Relaxed structures from a DFT study of Gd on Ga's site in GaAlSb2 (P-4m2)

They can include metastable forms and reference structures, such as a clean host or a free molecule. Learned potentials proposed many of the starting structures, and made any amorphous part.

A periodic cell (Al12Ga11GdSb24, charge -1, atomic moments summing to 0.5 μB), relaxed in r2SCAN+rVV10 with forces of up to 0.26 eV/Å left:
48
Lattice="-4.3383 -8.6766 -6.1288 4.3383 -8.6766 6.1288 -8.6766 4.3383 6.1288" pbc="T T T"
Al -6.537 -6.5 -3.097
Al -2.268 -11.06 -2.971
Al -2.226 -6.257 -2.998
Sb -6.556 -8.675 -1.559
Sb -2.189 -8.646 -1.594
Sb -6.448 -4.319 -1.594
Sb -2.17 -13.14 -1.435
Sb -2.161 -4.209 -1.418
Ga -8.679 -4.323 -0.273
Ga -4.374 -8.672 -0.061
Ga 0.031 -12.977 0.059
Ga -4.358 -4.314 0.057
Ga 0.027 -4.341 0.092
Gd -11.034 -4.332 1.271
Sb -0.046 -15.15 1.513
Sb -4.352 -10.824 1.469
Sb 0.008 -10.787 1.518
Sb -8.747 -6.572 1.495
Sb -4.383 -6.53 1.503
Sb -0.006 -6.541 1.54
Sb -0.081 -2.152 1.525
Sb -8.717 -2.092 1.502
Sb -4.391 -2.117 1.513
Al -6.533 -10.86 2.976
Al -2.188 -10.811 3.013
Al -6.57 -6.518 3.037
Al -2.204 -6.526 3.046
Al 2.153 -10.71 3.133
Al 2.152 -6.654 3.132
Al -2.222 -2.204 3.075
Al -6.552 -2.148 3.056
Sb -6.75 -13.046 4.398
Sb -6.556 -8.704 4.543
Sb -2.174 -8.682 4.585
Sb -2.217 -4.367 4.601
Sb -6.534 -4.338 4.558
Sb -6.567 0.019 4.577
Sb 2.45 -8.683 4.795
Ga 0.097 -8.683 5.99
Ga -4.386 -8.655 6.051
Ga -4.38 -4.363 6.13
Ga -0.048 -4.36 6.143
Ga -8.698 -4.316 6.089
Ga -4.401 -0.039 6.082
Sb -0.026 -6.556 7.605
Sb -4.416 -6.542 7.617
Sb -4.404 -2.181 7.618
Al -2.207 -6.54 9.095

A periodic cell (Al12Ga11GdSb24), relaxed in r2SCAN+rVV10 with forces of up to 0.29 eV/Å left:
48
Lattice="-4.3383 -8.6766 -6.1288 4.3383 -8.6766 6.1288 -8.6766 4.3383 6.1288" pbc="T T T"
Al -6.33 -6.481 -3.116
Al -2.269 -6.416 -3.131
Al -2.146 -10.815 -3.016
Sb -2.192 -8.584 -1.566
Sb -2.155 -12.989 -1.516
Sb -6.506 -8.63 -1.531
Sb -6.452 -4.325 -1.544
Sb -2.178 -4.257 -1.515
Ga -4.325 -12.978 -0.006
Ga -8.636 -8.614 0.038
Ga -4.334 -8.648 -0.013
Ga -8.585 -4.31 0.007
Ga -4.339 -4.294 0.036
Ga -0.019 -13.195 0.064
Ga -0.018 -4.459 0.189
Sb 0.045 -15.466 1.355
Sb -0.114 -10.913 1.423
Sb -4.335 -10.802 1.502
Sb -4.343 -6.487 1.524
Sb -0.03 -6.644 1.564
Sb -8.663 -6.455 1.556
Sb -8.688 -2.151 1.564
Sb -4.346 -2.134 1.557
Sb -0.029 -2.206 1.704
Al 1.968 -10.732 2.975
Al -6.467 -10.765 3.063
Al -2.196 -10.82 3.081
Al -6.493 -6.46 3.097
Al -2.21 -6.492 3.1
Al 2.147 -6.455 3.056
Al -6.522 -2.104 3.088
Al -2.221 -2.187 3.164
Sb -6.398 -12.901 4.616
Sb -2.217 -8.658 4.624
Sb -6.53 -8.622 4.645
Sb 2.115 -8.581 4.602
Sb -6.494 -4.283 4.628
Sb -6.487 0.077 4.637
Sb -2.203 -4.354 4.671
Gd -8.643 2.521 4.913
Ga -0.036 -8.69 6.102
Ga -8.711 -4.392 6.065
Ga -4.364 -8.679 6.169
Ga -4.356 -4.304 6.207
Sb 0.157 -6.508 7.58
Sb -4.338 -6.492 7.71
Sb -4.332 -2.115 7.683
Al -1.943 -6.39 9.103

A periodic cell (Al12Ga11GdSb24), relaxed in r2SCAN+rVV10 with forces of up to 0.17 eV/Å left:
48
Lattice="-4.3383 -8.6766 -6.1288 4.3383 -8.6766 6.1288 -8.6766 4.3383 6.1288" pbc="T T T"
Gd -4.375 -8.658 -6.043
Al -6.55 -6.465 -3.011
Sb -2.137 -8.656 -1.556
Sb -2.167 -13.058 -1.512
Sb -6.486 -8.677 -1.535
Sb -6.498 -4.31 -1.481
Sb -2.141 -4.273 -1.475
Ga -8.657 -8.687 -0.01
Ga -4.298 -8.66 -0.036
Ga -8.643 -4.32 0.033
Ga -4.318 -4.337 0.017
Sb -4.312 -10.825 1.469
Sb -0.033 -10.836 1.46
Sb -8.672 -6.52 1.513
Sb -4.336 -6.514 1.513
Sb -0.027 -6.517 1.469
Sb -4.329 -2.167 1.522
Sb -8.681 -2.141 1.526
Sb 0.024 -14.916 1.733
Sb 0.013 -2.407 1.715
Al 2.117 -10.889 2.994
Al -6.47 -10.832 3.004
Al -2.171 -10.86 3.051
Al -10.791 -6.543 3.123
Al -6.506 -6.513 3.057
Al -2.17 -6.508 3.055
Al -6.503 -2.165 3.058
Al -2.206 -2.22 3.129
Al -10.783 -2.09 3.138
Sb 1.964 -8.691 4.423
Sb -6.343 -13.015 4.479
Sb -6.518 -8.692 4.578
Sb -2.215 -8.687 4.576
Sb -2.215 -4.381 4.645
Sb -6.503 -4.341 4.587
Sb -6.48 0.007 4.585
Ga -8.683 -8.652 6.097
Ga -4.362 -8.674 6.108
Ga -0.057 -8.701 6.094
Ga -8.666 -4.333 6.109
Ga -0.01 -4.34 6.118
Ga -8.642 -0.021 6.109
Ga -4.369 -4.371 6.159
Sb 0.023 -6.534 7.602
Sb -4.341 -2.177 7.642
Sb -4.348 -6.539 7.661
Al -2.13 -6.528 9.143
Al -6.551 -2.144 9.127

A periodic cell (Al24Ga23GdSb48), relaxed in r2SCAN+rVV10 with forces of up to 0.16 eV/Å left:
96
Lattice="8.6766 0 -12.2576 4.3383 13.0149 -6.1288 8.6766 4.3383 12.2576" pbc="T T T"
Sb 10.818 8.625 -13.753
Sb 10.829 13.02 -13.799
Sb 15.15 13.03 -13.844
Ga 13.003 8.664 -12.253
Ga 12.998 13.026 -12.284
Sb 8.734 10.817 -10.787
Sb 13.024 10.856 -10.759
Sb 13.013 6.496 -10.739
Sb 8.678 6.577 -10.708
Sb 17.424 15.198 -10.689
Sb 8.566 2.478 -10.617
Al 10.856 6.52 -9.181
Al 10.869 10.816 -9.204
Al 15.185 10.847 -9.211
Al 10.777 2.309 -9.14
Sb 6.665 13.008 -8.05
Sb 6.492 8.667 -7.666
Sb 15.173 8.675 -7.679
Sb 10.916 13.013 -7.693
Sb 15.21 13.017 -7.667
Sb 6.496 4.385 -7.63
Sb 10.899 4.408 -7.563
Sb 10.872 8.672 -7.619
Ga 8.696 13.014 -6.311
Ga 8.66 8.668 -6.154
Ga 8.676 4.355 -6.121
Ga 13.069 4.36 -6.06
Ga 13.048 8.648 -6.091
Ga 13.053 13.012 -6.14
Ga 17.37 13.011 -6.133
Gd 5.447 13.012 -5.403
Sb 4.395 2.201 -4.675
Sb 8.569 10.878 -4.665
Sb 8.71 2.179 -4.616
Sb 4.336 6.438 -4.583
Sb 8.698 6.523 -4.596
Sb 17.335 10.837 -4.628
Sb 12.984 10.852 -4.617
Sb 12.984 15.184 -4.618
Sb 17.328 15.195 -4.628
Sb 13.108 6.507 -4.518
Sb 4.211 10.545 -4.475
Al 6.534 2.18 -3.093
Al 10.884 2.178 -3.073
Al 6.522 6.485 -3.065
Al 10.881 6.49 -3.064
Al 15.163 10.829 -3.083
Al 19.503 10.839 -3.085
Al 10.776 10.851 -3.114
Al 15.16 15.171 -3.087
Al 6.436 10.725 -3.007
Al 19.416 15.128 -2.992
Al 15.281 6.382 -2.936
Sb 10.84 8.685 -1.554
Sb 10.816 13.007 -1.564
Sb 2.166 4.338 -1.545
Sb 6.549 4.328 -1.518
Sb 10.943 4.333 -1.511
Sb 6.542 8.612 -1.454
Sb 15.194 8.668 -1.546
Sb 15.175 13.003 -1.545
Sb 15.605 4.328 -1.247
Ga 13.216 4.33 -0.064
Ga 4.34 4.338 -0.035
Ga 8.743 4.331 -0.014
Ga 8.719 8.658 0.029
Ga 13.025 8.678 -0.029
Ga 17.348 8.823 -0.031
Ga 8.67 13.048 -0.021
Ga 12.99 13.002 -0.045
Ga 17.338 13.005 -0.019
Ga 17.352 17.346 -0.004
Sb 4.238 2.14 1.465
Sb 8.691 6.488 1.537
Sb 13.006 6.503 1.486
Sb 13.002 10.848 1.494
Sb 8.669 10.866 1.497
Sb 12.991 15.166 1.485
Al 15.22 15.072 2.918
Al 6.442 2.146 3.014
Al 15.166 10.843 3.041
Al 10.839 10.856 3.041
Al 6.508 6.491 3.052
Al 10.864 6.49 3.052
Al 15.094 6.563 3.118
Al 10.919 15.29 3.175
Sb 6.491 4.315 4.578
Sb 10.856 4.323 4.591
Sb 10.841 8.679 4.578
Sb 10.846 13.018 4.587
Ga 8.678 4.319 6.089
Ga 8.665 8.67 6.093
Ga 13.01 8.688 6.095
Ga 12.999 12.875 6.11
Sb 8.658 6.506 7.608
Al 10.885 6.601 9.042

A periodic cell (Al24Ga23GdSb48, charge +1, atomic moments summing to 0.5 μB), relaxed in r2SCAN+rVV10:
96
Lattice="8.6766 0 -12.2576 4.3383 13.0149 -6.1288 8.6766 4.3383 12.2576" pbc="T T T"
Al 10.807 10.791 -15.256
Sb 10.862 8.606 -13.772
Sb 10.864 13.013 -13.794
Sb 15.182 12.984 -13.807
Ga 13.037 8.648 -12.258
Ga 13.027 12.998 -12.27
Sb 8.682 1.975 -10.894
Sb 8.794 10.785 -10.849
Sb 13.055 10.831 -10.753
Sb 17.263 15.148 -10.828
Sb 8.664 6.44 -10.748
Sb 13.029 6.488 -10.733
Al 10.814 2.088 -9.292
Al 6.713 10.91 -9.288
Al 6.511 6.506 -9.197
Al 10.845 6.468 -9.226
Al 10.894 10.816 -9.216
Al 15.212 10.818 -9.201
Al 15.164 15.159 -9.194
Sb 6.553 4.3 -7.717
Sb 10.833 4.279 -7.727
Sb 10.842 8.65 -7.688
Sb 15.19 8.655 -7.662
Sb 10.925 12.989 -7.683
Sb 15.219 12.992 -7.664
Sb 6.51 8.714 -7.644
Sb 6.651 13.101 -7.649
Ga 8.7 4.314 -6.166
Ga 13.003 4.32 -6.2
Ga 13.006 8.66 -6.164
Ga 8.704 8.681 -6.131
Ga 8.798 13.003 -6.139
Ga 13.063 12.99 -6.139
Ga 17.362 13.017 -6.12
Ga 4.347 8.553 -5.958
Sb 12.987 6.489 -4.663
Sb 4.369 2.151 -4.639
Sb 8.682 2.161 -4.628
Sb 4.369 6.353 -4.594
Sb 8.686 6.492 -4.642
Sb 8.703 10.845 -4.604
Sb 13.025 10.824 -4.625
Sb 17.363 10.846 -4.609
Sb 13.028 15.158 -4.612
Sb 17.361 15.183 -4.602
Sb 4.345 10.811 -4.414
Al 6.525 2.147 -3.083
Al 2.21 2.186 -3.106
Al 2.177 6.463 -3.076
Al 6.549 6.465 -3.064
Al 10.847 6.487 -3.088
Al 15.146 6.513 -3.126
Al 10.874 10.819 -3.064
Al 15.184 10.831 -3.075
Al 10.862 15.158 -3.073
Al 15.189 15.17 -3.068
Al 6.569 10.77 -3.017
Sb 2.168 4.324 -1.518
Sb 6.506 4.303 -1.528
Sb 10.8 4.323 -1.545
Sb 15.084 4.432 -1.51
Sb 6.548 8.615 -1.494
Sb 10.856 8.65 -1.53
Sb 15.185 8.662 -1.545
Sb 10.866 12.999 -1.52
Sb 15.173 13.003 -1.526
Ga 4.341 4.325 -0.011
Ga 8.66 4.307 -0.001
Ga 12.935 4.327 -0.003
Ga 8.712 8.622 0.019
Ga 13.025 8.65 -0.019
Ga 17.344 8.567 -0.004
Ga 8.674 12.944 -0.046
Ga 17.358 12.902 -0.045
Ga 13.022 13 0.024
Ga 17.373 17.346 -0.033
Sb 4.363 2.158 1.511
Sb 8.692 6.467 1.536
Sb 13.02 6.5 1.518
Sb 8.704 10.819 1.523
Sb 13.032 10.827 1.519
Sb 13.033 15.204 1.574
Al 15.246 6.449 2.973
Al 10.682 15.251 2.977
Al 6.52 6.478 3.064
Al 10.858 6.493 3.065
Al 10.876 10.851 3.061
Sb 6.53 4.308 4.602
Sb 10.852 4.325 4.606
Sb 10.842 8.674 4.594
Sb 10.869 13.056 4.611
Gd 13.044 15.616 4.963
Ga 13.053 8.589 6.039
Ga 8.691 4.347 6.133
Ga 8.676 8.671 6.126
Sb 8.684 6.509 7.656

A periodic cell (Al24Ga23GdSb48), relaxed in r2SCAN+rVV10:
96
Lattice="8.6766 0 -12.2576 4.3383 13.0149 -6.1288 8.6766 4.3383 12.2576" pbc="T T T"
Al 10.817 10.806 -15.274
Sb 10.854 13.018 -13.79
Sb 15.165 13.008 -13.804
Sb 10.824 8.652 -13.743
Ga 8.676 4.444 -12.257
Ga 13.015 13.015 -12.256
Ga 13.016 8.675 -12.247
Sb 8.695 10.852 -10.762
Sb 17.326 15.152 -10.774
Sb 13.017 6.509 -10.722
Sb 8.672 6.565 -10.71
Sb 13.022 10.848 -10.731
Sb 8.686 2.433 -10.567
Al 6.502 6.515 -9.184
Al 10.849 6.517 -9.182
Al 6.54 10.831 -9.23
Al 10.847 10.868 -9.201
Al 15.193 10.852 -9.192
Al 6.482 2.218 -9.141
Al 10.882 2.223 -9.131
Sb 6.726 13.022 -7.775
Sb 6.513 8.685 -7.65
Sb 10.832 8.702 -7.67
Sb 15.185 8.686 -7.652
Sb 6.489 4.376 -7.614
Sb 10.883 4.378 -7.598
Sb 10.91 13.025 -7.644
Sb 15.209 13.021 -7.649
Ga 12.996 8.715 -6.162
Ga 4.35 0.005 -6.137
Ga 4.331 4.335 -6.118
Ga 8.681 4.344 -6.119
Ga 13.042 4.367 -6.084
Ga 4.344 8.582 -6.138
Ga 8.68 8.678 -6.126
Ga 8.765 13.022 -6.112
Ga 13.058 13.027 -6.116
Ga 17.368 13.01 -6.126
Sb 4.361 2.176 -4.63
Sb 8.679 2.17 -4.605
Sb 4.33 6.463 -4.585
Sb 8.672 6.513 -4.597
Sb 12.996 6.572 -4.625
Sb 8.683 10.844 -4.599
Sb 17.35 10.844 -4.602
Sb 13.019 10.855 -4.604
Sb 13.017 15.193 -4.596
Sb 17.353 15.181 -4.607
Sb 4.341 10.593 -4.449
Al 2.202 2.195 -3.102
Al 6.51 2.173 -3.063
Al 10.847 2.171 -3.064
Al 6.505 6.514 -3.054
Al 10.842 6.52 -3.059
Al 15.153 6.552 -3.103
Al 10.852 10.845 -3.059
Al 15.182 10.848 -3.06
Al 19.514 10.848 -3.056
Al 15.188 15.188 -3.06
Al 6.54 10.794 -3.018
Sb 14.931 4.338 -1.692
Sb 2.162 4.34 -1.521
Sb 6.475 4.34 -1.524
Sb 10.772 4.344 -1.525
Sb 6.542 8.65 -1.47
Sb 10.847 8.679 -1.51
Sb 15.184 8.685 -1.513
Sb 10.845 13.016 -1.525
Sb 15.181 13.018 -1.522
Ga 4.322 4.345 0.009
Ga 8.625 4.339 0.005
Ga 12.917 4.338 0.002
Gd 17.313 4.351 0.023
Ga 8.7 8.656 0.043
Ga 13.016 8.68 0.008
Ga 8.653 12.994 -0.034
Ga 13.014 13.015 0.001
Ga 17.343 13.028 0.01
Sb 4.341 2.18 1.535
Sb 13.019 6.508 1.526
Sb 8.68 10.848 1.523
Sb 13.014 10.848 1.529
Sb 13.016 15.184 1.524
Sb 8.686 6.49 1.55
Al 10.807 15.148 3.011
Al 6.51 2.177 3.075
Al 6.51 6.51 3.077
Al 10.858 6.502 3.078
Al 10.844 10.847 3.068
Sb 6.512 4.345 4.621
Sb 10.855 4.337 4.614
Sb 10.846 8.677 4.608
Sb 10.853 13.015 4.605
Ga 8.685 4.339 6.132
Ga 8.678 8.675 6.13
Sb 8.677 6.507 7.656

A periodic cell (Al12Ga11GdSb24), relaxed in r2SCAN+rVV10 with forces of up to 0.30 eV/Å left:
48
Lattice="-4.3383 -8.6766 -6.1288 4.3383 -8.6766 6.1288 -8.6766 4.3383 6.1288" pbc="T T T"
Al -6.57 -6.5 -3.079
Al -2.276 -11.034 -2.969
Al -2.256 -6.29 -2.979
Sb -6.562 -8.677 -1.556
Sb -2.184 -8.647 -1.588
Sb -6.414 -4.319 -1.591
Sb -2.176 -13.131 -1.451
Sb -2.142 -4.21 -1.439
Ga -8.604 -4.335 -0.224
Ga -4.376 -8.662 -0.07
Ga 0.015 -12.933 0.032
Ga -4.329 -4.326 0.045
Ga 0.03 -4.396 0.061
Gd -11.256 -4.343 1.206
Sb -4.334 -10.821 1.446
Sb -0.078 -15.066 1.54
Sb 0.014 -10.782 1.533
Sb -8.759 -6.515 1.474
Sb -4.379 -6.528 1.497
Sb -8.758 -2.167 1.468
Sb -4.398 -2.131 1.493
Sb -0.009 -6.554 1.55
Sb -0.123 -2.25 1.553
Al -6.506 -10.806 2.96
Al -2.189 -10.809 3.016
Al -6.567 -6.497 3.029
Al -6.567 -2.177 3.028
Al 2.16 -10.693 3.142
Al 2.152 -6.659 3.143
Al -2.213 -6.532 3.054
Al -2.27 -2.213 3.098
Sb -6.528 -13.011 4.393
Sb -6.552 -8.675 4.551
Sb -2.171 -8.687 4.595
Sb -2.229 -4.376 4.609
Sb -6.531 -4.335 4.566
Sb -6.564 -0.004 4.562
Sb 2.465 -8.678 4.815
Ga 0.107 -8.689 5.988
Ga -4.377 -8.652 6.071
Ga -4.379 -4.36 6.138
Ga -0.055 -4.356 6.131
Ga -8.685 -4.324 6.1
Ga -4.405 -0.037 6.088
Sb -0.022 -6.556 7.588
Sb -4.405 -6.53 7.644
Sb -4.4 -2.177 7.638
Al -2.182 -6.546 9.104

A periodic cell (Al12Ga11GdSb24), relaxed in r2SCAN+rVV10:
48
Lattice="-4.3383 -8.6766 -6.1288 4.3383 -8.6766 6.1288 -8.6766 4.3383 6.1288" pbc="T T T"
Al -6.402 -6.328 -3.014
Sb -6.411 -8.661 -1.637
Sb -2.139 -13.064 -1.534
Sb -2.12 -8.695 -1.544
Sb -2.151 -4.279 -1.517
Sb -6.595 -4.24 -1.445
Ga -8.607 -8.669 -0.081
Ga -4.29 -13.019 0.009
Ga -4.297 -8.701 -0.014
Ga -8.867 -4.309 -0.02
Ga -4.336 -4.315 -0.016
Gd -1.286 0.021 0.843
Sb -0.016 -10.843 1.421
Sb -0.008 -6.509 1.417
Sb -4.373 -10.864 1.536
Sb -8.61 -6.507 1.464
Sb -4.303 -6.506 1.477
Sb -8.62 -2.157 1.519
Sb -4.198 -2.114 1.463
Sb 0.165 -14.937 1.636
Sb 0.165 -2.402 1.62
Al -2.159 -10.854 3.011
Al -6.46 -6.509 3.021
Al -2.137 -6.502 3.014
Al -6.405 -2.135 3.005
Al -10.704 -6.561 3.103
Al -2.048 -2.31 3.113
Al -10.717 -2.122 3.149
Al -6.526 -10.962 3.151
Sb 2.038 -8.658 4.248
Sb -6.472 -8.686 4.547
Sb -2.224 -8.678 4.536
Sb -6.451 -4.323 4.539
Sb -6.452 0.019 4.544
Sb -2.164 -4.418 4.659
Sb -6.854 -13.02 4.82
Ga -8.641 -8.641 6.049
Ga -0.038 -8.628 5.963
Ga -4.346 -8.672 6.12
Ga -8.62 -4.335 6.074
Ga -4.35 -4.348 6.149
Ga -8.636 -0.032 6.052
Sb -4.283 -6.52 7.645
Sb -4.273 -2.14 7.599
Sb 0.071 -6.511 7.66
Al -6.514 -2.081 9.025
Al -6.531 -6.58 9.053
Al -2.141 -6.396 9.271

A periodic cell (Al12Ga11GdSb24, charge +1, net moment 1 μB), relaxed in HSE06:
48
Lattice="-4.3383 -8.6766 -6.1288 4.3383 -8.6766 6.1288 -8.6766 4.3383 6.1288" pbc="T T T"
Al -6.417 -6.536 -3.092
Sb -2.186 -8.624 -1.558
Sb -6.438 -4.347 -1.554
Sb -2.176 -13.014 -1.542
Sb -6.516 -8.66 -1.508
Sb -2.168 -4.255 -1.525
Ga -4.336 -12.971 -0.019
Ga -8.661 -8.623 0.048
Ga -4.33 -8.64 -0.008
Ga -8.569 -4.321 0.006
Ga -4.328 -4.299 0.032
Ga -0.025 -4.443 0.164
Sb 0.043 -15.328 1.45
Sb -0.1 -10.918 1.429
Sb -4.326 -10.806 1.492
Sb -4.342 -6.483 1.525
Sb -8.653 -2.145 1.545
Sb -0.036 -6.625 1.563
Sb -8.66 -6.46 1.556
Sb -4.345 -2.138 1.561
Sb -0.037 -2.191 1.734
Al -6.461 -10.772 3.039
Al 1.986 -10.754 2.977
Al 2.148 -6.475 3.037
Al -10.85 -2.127 3.024
Al -2.197 -10.845 3.069
Al -10.811 -6.491 3.105
Al -6.491 -6.452 3.087
Al -2.212 -6.502 3.097
Al -6.514 -2.105 3.097
Al -2.235 -2.2 3.17
Sb -6.38 -12.871 4.627
Sb -2.219 -8.676 4.61
Sb -6.502 -8.628 4.611
Sb 2.074 -8.584 4.6
Sb -6.488 -4.287 4.625
Sb -6.509 0.092 4.638
Sb -2.213 -4.371 4.667
Gd -8.638 2.627 4.966
Ga -8.687 -8.816 6.083
Ga -0.061 -8.699 6.11
Ga -8.697 -4.378 6.066
Ga -4.358 -8.665 6.165
Ga -4.357 -4.31 6.207
Sb 0.118 -6.499 7.576
Sb -4.337 -6.491 7.733
Sb -4.333 -2.125 7.684
Al -1.966 -6.389 9.123

A periodic cell (Al12Ga11GdSb24), relaxed in HSE06 with forces of up to 0.12 eV/Å left:
48
Lattice="-4.3383 -8.6766 -6.1288 4.3383 -8.6766 6.1288 -8.6766 4.3383 6.1288" pbc="T T T"
Gd -4.371 -8.654 -6.057
Al -6.546 -6.461 -3.006
Sb -2.147 -8.662 -1.557
Sb -2.167 -13.06 -1.516
Sb -6.489 -8.678 -1.54
Sb -6.498 -4.305 -1.487
Sb -2.142 -4.278 -1.485
Ga -8.658 -8.685 -0.006
Ga -4.306 -8.66 -0.03
Ga -8.638 -4.32 0.034
Ga -4.319 -4.336 0.017
Sb -4.31 -10.829 1.473
Sb -0.031 -10.834 1.467
Sb -8.671 -6.518 1.521
Sb -4.335 -6.511 1.517
Sb -0.025 -6.518 1.475
Sb -4.33 -2.165 1.524
Sb -8.678 -2.146 1.535
Sb 0.022 -14.904 1.744
Sb 0.013 -2.424 1.734
Al 2.118 -10.887 2.995
Al -6.467 -10.822 2.999
Al -2.171 -10.854 3.051
Al -10.791 -6.549 3.126
Al -6.503 -6.512 3.057
Al -2.171 -6.511 3.054
Al -6.499 -2.166 3.059
Al -2.208 -2.222 3.13
Al -10.786 -2.095 3.139
Sb -6.306 -13.015 4.441
Sb 1.954 -8.688 4.407
Sb -6.521 -8.687 4.578
Sb -2.221 -8.686 4.576
Sb -2.213 -4.383 4.638
Sb -6.508 -4.341 4.584
Sb -6.483 0.002 4.586
Ga -4.366 -8.677 6.114
Ga -0.063 -8.697 6.091
Ga -8.687 -8.646 6.101
Ga -8.673 -4.334 6.111
Ga -0.011 -4.343 6.12
Ga -8.648 -0.025 6.113
Ga -4.371 -4.367 6.154
Sb 0.029 -6.534 7.609
Sb -4.34 -2.177 7.644
Sb -4.348 -6.534 7.661
Al -2.127 -6.539 9.137
Al -6.549 -2.143 9.124

A periodic cell (Al12Ga11GdSb24, charge -1, net moment 1 μB), relaxed in HSE06:
48
Lattice="-4.3383 -8.6766 -6.1288 4.3383 -8.6766 6.1288 -8.6766 4.3383 6.1288" pbc="T T T"
Al -6.376 -6.283 -2.985
Sb -2.121 -13.067 -1.565
Sb -6.415 -8.665 -1.616
Sb -2.125 -8.7 -1.582
Sb -2.13 -4.306 -1.53
Sb -6.529 -4.224 -1.412
Ga -8.836 -4.335 -0.067
Ga -4.25 -13.038 0.007
Ga -4.269 -8.701 -0.027
Ga -4.285 -4.339 0.005
Gd -1.896 -0.006 1.216
Sb 0.097 -15.179 1.503
Sb -4.327 -10.86 1.506
Sb 0.016 -10.881 1.454
Sb -8.64 -6.517 1.469
Sb -4.312 -6.529 1.494
Sb 0.023 -6.53 1.462
Sb -8.664 -2.193 1.52
Sb 0.079 -2.219 1.516
Sb -4.278 -2.221 1.568
Al -2.134 -10.866 3.009
Al -10.801 -6.563 3.046
Al -6.487 -6.529 3.035
Al -2.131 -6.524 3.021
Al -6.468 -10.982 3.111
Al -2.067 -2.392 3.149
Al -6.485 -2.163 3.059
Al -10.817 -2.134 3.087
Sb 2.326 -8.676 4.381
Sb -6.484 -8.718 4.542
Sb -2.221 -8.699 4.537
Sb -6.478 -4.353 4.573
Sb -6.475 0.021 4.558
Sb -2.151 -4.472 4.706
Sb -6.787 -13.024 4.755
Ga -0.004 -8.704 5.898
Ga -8.644 -8.715 6.096
Ga -4.353 -8.698 6.128
Ga -8.654 -4.367 6.099
Ga -8.643 -0.006 6.121
Ga -4.276 -0.009 6.055
Ga -4.359 -4.373 6.175
Sb -4.263 -2.155 7.613
Sb -4.278 -6.549 7.668
Sb 0.072 -6.496 7.684
Al -6.508 -6.531 9.122
Al -6.475 -2.168 9.089
Al -2.107 -6.4 9.257

A periodic cell (Al12Ga11GdSb24, charge +2), relaxed in HSE06 with forces of up to 0.12 eV/Å left:
48
Lattice="-4.3383 -8.6766 -6.1288 4.3383 -8.6766 6.1288 -8.6766 4.3383 6.1288" pbc="T T T"
Al -6.406 -6.556 -3.11
Sb -2.189 -8.618 -1.553
Sb -6.425 -4.349 -1.561
Sb -2.186 -13.016 -1.539
Sb -6.525 -8.654 -1.488
Sb -2.184 -4.252 -1.535
Ga -4.337 -12.967 -0.017
Ga -4.331 -8.629 -0.012
Ga -8.545 -4.312 0.007
Ga -4.327 -4.287 0.028
Ga -8.663 -8.616 0.068
Ga -0.042 -4.448 0.115
Sb 0.039 -15.369 1.409
Sb -0.087 -10.913 1.433
Sb -4.315 -10.793 1.488
Sb -4.356 -6.469 1.526
Sb -0.045 -6.611 1.571
Sb -8.655 -6.444 1.567
Sb -8.644 -2.128 1.552
Sb -4.355 -2.127 1.572
Sb -0.055 -2.23 1.778
Al -6.442 -10.77 3.041
Al 1.995 -10.745 2.985
Al 2.143 -6.478 3.033
Al -10.86 -2.14 2.996
Al -2.187 -10.842 3.058
Al -10.803 -6.482 3.105
Al -2.226 -6.497 3.088
Al -6.49 -6.44 3.094
Al -6.515 -2.098 3.111
Al -2.262 -2.198 3.19
Sb -2.222 -8.672 4.616
Sb -6.499 -8.622 4.619
Sb 2.06 -8.572 4.63
Sb -6.477 -4.281 4.645
Sb -6.375 -12.845 4.667
Sb -2.217 -4.384 4.687
Sb -6.508 0.105 4.661
Gd -8.631 2.693 5.016
Ga -8.686 -8.822 6.062
Ga -0.081 -8.685 6.12
Ga -8.695 -4.366 6.055
Ga -4.358 -8.647 6.169
Ga -4.352 -4.293 6.225
Sb 0.105 -6.483 7.602
Sb -4.325 -2.115 7.711
Sb -4.33 -6.481 7.763
Al -1.976 -6.384 9.146

A periodic cell (Al12Ga11GdSb24, charge -2), relaxed in HSE06:
48
Lattice="-4.3383 -8.6766 -6.1288 4.3383 -8.6766 6.1288 -8.6766 4.3383 6.1288" pbc="T T T"
Al -2.222 -10.869 -3.122
Al -2.208 -6.461 -3.072
Al -6.563 -6.381 -3.006
Sb -2.225 -13.06 -1.607
Sb -6.488 -8.685 -1.608
Sb -2.189 -8.678 -1.592
Sb -2.158 -4.279 -1.564
Sb -6.457 -4.249 -1.465
Ga -0.08 -13.001 -0.058
Ga -8.625 -8.683 -0.021
Ga -4.344 -8.683 -0.031
Ga -0.038 -8.679 -0.016
Ga -4.284 -4.338 0.023
Ga -8.589 -4.297 0.061
Ga -2.96 -0.071 0.906
Sb -4.292 -10.854 1.486
Sb -0.085 -10.864 1.456
Sb -8.674 -6.516 1.523
Sb -4.314 -6.524 1.522
Sb -0.071 -6.483 1.453
Sb -0.044 -2.18 1.482
Sb -8.711 -2.115 1.541
Sb -0.065 -15.046 1.598
Sb -4.35 -2.248 1.604
Al -6.441 -10.868 3.04
Al -2.185 -10.723 3.139
Al -2.178 -6.656 3.138
Al -6.498 -6.528 3.062
Al -2.162 -2.294 3.094
Al -6.534 -2.166 3.084
Sb 1.295 -8.679 4.209
Sb -6.337 -13.017 4.575
Sb -6.55 -8.7 4.591
Sb -6.526 -4.351 4.603
Sb -2.186 -4.438 4.63
Sb -6.487 0.012 4.6
Sb -1.997 -8.69 4.819
Gd 3.913 -8.532 5.697
Ga -4.322 -8.674 6.03
Ga -4.348 -4.378 6.149
Ga -0.007 -4.379 6.13
Ga -8.682 0.02 6.097
Sb -4.316 -2.184 7.648
Sb -4.349 -6.548 7.666
Sb 0.007 -6.52 7.653
Al -6.569 -6.491 9.098
Al -6.558 -2.193 9.078
Al -2.134 -6.495 9.18
